Formula, Method, Remark, Substitutional Ni energy relative to the most stable Ni site there [eV], Energy of the Ni_Al–V_Al pair relative to the most stable Ni state there [eV], E(Ni interstitial or interstitialcy) − E(most stable Ni state there) [eV]
Ni diffusion along the Σ9 (221)[1-10] symmetric tilt grain boundary in fcc Al, r2SCAN, this method missed its lab check, 0.44, 0.61, 0.00